{"compound": "Mg₂Ga₂Se₅", "space_group": "No. 164", "system": "conduction-band electrons", "method": "HSE06 + SOC", "Seebeck coefficient at 900 K and a carrier concentration of 1e+18 cm⁻³ [uV/K]": -411, "Seebeck coefficient at 900 K and a carrier concentration of 1e+19 cm⁻³ [uV/K]": -222, "Seebeck coefficient at 900 K and a carrier concentration of 1e+20 cm⁻³ [uV/K]": -82}
{"compound": "BiZnO2F", "space_group": "P4mm", "system": "electrons", "method": "r²SCAN + SOC", "Seebeck coefficient at 900 K and a carrier concentration of 1e+18 cm⁻³ [uV/K]": -539, "Seebeck coefficient at 900 K and a carrier concentration of 1e+19 cm⁻³ [uV/K]": -343, "Seebeck coefficient at 900 K and a carrier concentration of 1e+20 cm⁻³ [uV/K]": -157}
{"compound": "Sr₅Ge₃", "space_group": "No. 140", "system": "conduction-band electrons", "method": "HSE06 + SOC", "Seebeck coefficient at 900 K and a carrier concentration of 1e+18 cm⁻³ [uV/K]": -17, "Seebeck coefficient at 900 K and a carrier concentration of 1e+19 cm⁻³ [uV/K]": -19, "Seebeck coefficient at 900 K and a carrier concentration of 1e+20 cm⁻³ [uV/K]": -34, "Seebeck coefficient at 900 K and a carrier concentration of 1e+21 cm⁻³ [uV/K]": -64}
{"compound": "RbPbPS₄", "space_group": "No. 19", "system": "conduction-band electrons", "method": "r²SCAN + SOC", "Seebeck coefficient at 900 K and a carrier concentration of 1e+18 cm⁻³ [uV/K]": -686, "Seebeck coefficient at 900 K and a carrier concentration of 1e+19 cm⁻³ [uV/K]": -488, "Seebeck coefficient at 900 K and a carrier concentration of 1e+20 cm⁻³ [uV/K]": -292, "Seebeck coefficient at 900 K and a carrier concentration of 1e+21 cm⁻³ [uV/K]": -117}
{"compound": "Ag₄Bi₂O₅", "space_group": "No. 52", "system": "conduction-band electrons", "method": "r²SCAN + SOC", "Seebeck coefficient at 900 K and a carrier concentration of 1e+18 cm⁻³ [uV/K]": -710, "Seebeck coefficient at 900 K and a carrier concentration of 1e+19 cm⁻³ [uV/K]": -512, "Seebeck coefficient at 900 K and a carrier concentration of 1e+20 cm⁻³ [uV/K]": -314, "Seebeck coefficient at 900 K and a carrier concentration of 1e+21 cm⁻³ [uV/K]": -118}
{"compound": "hexagonal GeO₂", "system": "holes", "method": "r²SCAN + SOC", "remark": "The holes are so heavy that they may hop rather than move in bands, which the calculation assumes", "Seebeck coefficient at 900 K and a carrier concentration of 1e+18 cm⁻³ [uV/K]": 917, "Seebeck coefficient at 900 K and a carrier concentration of 1e+19 cm⁻³ [uV/K]": 719, "Seebeck coefficient at 900 K and a carrier concentration of 1e+20 cm⁻³ [uV/K]": 520, "Seebeck coefficient at 900 K and a carrier concentration of 1e+21 cm⁻³ [uV/K]": 322}
{"compound": "Cu₂GaAlTe₄", "space_group": "No. 121", "system": "conduction-band electrons", "method": "r²SCAN + SOC", "remark": "The undoped crystal's own electrons and holes change the coefficient by 10 μV/K or more up to 10¹⁸ per cm³ at 600 K and up to 10¹⁹ at 900 K, and the second set's often at heavier doping and lower temperature too. Those values hang on the gap, and on giving electrons and holes the same relaxation time. r2SCAN usually makes a gap too narrow. HSE06 gives these bands a gap of 0.88 eV", "Seebeck coefficient at 900 K and a carrier concentration of 1e+18 cm⁻³ [uV/K]": -144, "Seebeck coefficient at 900 K and a carrier concentration of 1e+19 cm⁻³ [uV/K]": -266, "Seebeck coefficient at 900 K and a carrier concentration of 1e+20 cm⁻³ [uV/K]": -162, "Seebeck coefficient at 900 K and a carrier concentration of 1e+21 cm⁻³ [uV/K]": -75}
{"compound": "Ba5Nb2O9(O2)", "space_group": "C2/c", "system": "holes", "method": "HSE06 + SOC", "Seebeck coefficient at 900 K and a carrier concentration of 1e+18 cm⁻³ [uV/K]": 726, "Seebeck coefficient at 900 K and a carrier concentration of 1e+19 cm⁻³ [uV/K]": 528, "Seebeck coefficient at 900 K and a carrier concentration of 1e+20 cm⁻³ [uV/K]": 328, "Seebeck coefficient at 900 K and a carrier concentration of 1e+21 cm⁻³ [uV/K]": 122}
{"compound": "Pt₂SeS", "space_group": "No. 115", "system": "conduction-band electrons", "method": "r²SCAN + SOC", "remark": "The undoped crystal's own electrons and holes change the coefficient by 10 μV/K or more up to 10¹⁹ per cm³ at 600 K and up to 10¹⁹ at 900 K, and the second set's often at heavier doping and lower temperature too. Those values hang on the gap, and on giving electrons and holes the same relaxation time. r2SCAN usually makes a gap too narrow. HSE06 gives these bands a gap of 1.38 eV", "Seebeck coefficient at 900 K and a carrier concentration of 1e+18 cm⁻³ [uV/K]": -21, "Seebeck coefficient at 900 K and a carrier concentration of 1e+19 cm⁻³ [uV/K]": -149, "Seebeck coefficient at 900 K and a carrier concentration of 1e+20 cm⁻³ [uV/K]": -251, "Seebeck coefficient at 900 K and a carrier concentration of 1e+21 cm⁻³ [uV/K]": -116}
{"compound": "Cu₂HgSiS₄", "space_group": "No. 121", "system": "conduction-band electrons", "method": "HSE06 + SOC", "Seebeck coefficient at 900 K and a carrier concentration of 1e+18 cm⁻³ [uV/K]": -463, "Seebeck coefficient at 900 K and a carrier concentration of 1e+19 cm⁻³ [uV/K]": -272, "Seebeck coefficient at 900 K and a carrier concentration of 1e+20 cm⁻³ [uV/K]": -132}
{"compound": "Zn₂Pt₃O₈", "space_group": "No. 12", "system": "holes", "method": "r²SCAN + SOC", "Seebeck coefficient at 900 K and a carrier concentration of 1e+18 cm⁻³ [uV/K]": 780, "Seebeck coefficient at 900 K and a carrier concentration of 1e+19 cm⁻³ [uV/K]": 589, "Seebeck coefficient at 900 K and a carrier concentration of 1e+20 cm⁻³ [uV/K]": 392, "Seebeck coefficient at 900 K and a carrier concentration of 1e+21 cm⁻³ [uV/K]": 203}
{"compound": "TiSn₃O₈", "space_group": "No. 71", "system": "holes", "method": "HSE06 + SOC", "Seebeck coefficient at 900 K and a carrier concentration of 1e+18 cm⁻³ [uV/K]": 705, "Seebeck coefficient at 900 K and a carrier concentration of 1e+19 cm⁻³ [uV/K]": 507, "Seebeck coefficient at 900 K and a carrier concentration of 1e+20 cm⁻³ [uV/K]": 311, "Seebeck coefficient at 900 K and a carrier concentration of 1e+21 cm⁻³ [uV/K]": 140}
{"compound": "CaGeF₆", "space_group": "No. 225", "system": "conduction-band electrons", "method": "r²SCAN + SOC", "Seebeck coefficient at 900 K and a carrier concentration of 1e+18 cm⁻³ [uV/K]": -586, "Seebeck coefficient at 900 K and a carrier concentration of 1e+19 cm⁻³ [uV/K]": -389, "Seebeck coefficient at 900 K and a carrier concentration of 1e+20 cm⁻³ [uV/K]": -200, "Seebeck coefficient at 900 K and a carrier concentration of 1e+21 cm⁻³ [uV/K]": -63}
{"compound": "Cd2SnGeAs4", "space_group": "I-4", "system": "electrons", "method": "r²SCAN + SOC", "remark": "The undoped crystal's own electrons and holes change the coefficient by 10 μV/K or more up to 10¹⁸ per cm³ at 600 K and up to 10¹⁸ at 900 K, and the second set's often at heavier doping and lower temperature too. Those values hang on the gap, and on giving electrons and holes the same relaxation time. r2SCAN usually makes a gap too narrow. HSE06 gives these bands a gap of 0.39 eV", "Seebeck coefficient at 900 K and a carrier concentration of 1e+18 cm⁻³ [uV/K]": -75, "Seebeck coefficient at 900 K and a carrier concentration of 1e+19 cm⁻³ [uV/K]": -94}
{"compound": "RbGaCl₄", "space_group": "No. 62", "system": "conduction-band electrons", "method": "HSE06 + SOC", "Seebeck coefficient at 900 K and a carrier concentration of 1e+18 cm⁻³ [uV/K]": -566, "Seebeck coefficient at 900 K and a carrier concentration of 1e+19 cm⁻³ [uV/K]": -370, "Seebeck coefficient at 900 K and a carrier concentration of 1e+20 cm⁻³ [uV/K]": -188, "Seebeck coefficient at 900 K and a carrier concentration of 1e+21 cm⁻³ [uV/K]": -69}
{"compound": "half-Heusler HfRhSb", "system": "conduction-band electrons", "method": "r²SCAN + SOC", "remark": "The undoped crystal's own electrons and holes change the coefficient by 10 μV/K or more up to 10¹⁸ per cm³ at 900 K, and the second set's often at heavier doping and lower temperature too. Those values hang on the gap, and on giving electrons and holes the same relaxation time. HSE06 gives these bands a gap of 1.44 eV", "Seebeck coefficient at 900 K and a carrier concentration of 1e+18 cm⁻³ [uV/K]": -688, "Seebeck coefficient at 900 K and a carrier concentration of 1e+19 cm⁻³ [uV/K]": -585, "Seebeck coefficient at 900 K and a carrier concentration of 1e+20 cm⁻³ [uV/K]": -389, "Seebeck coefficient at 900 K and a carrier concentration of 1e+21 cm⁻³ [uV/K]": -198}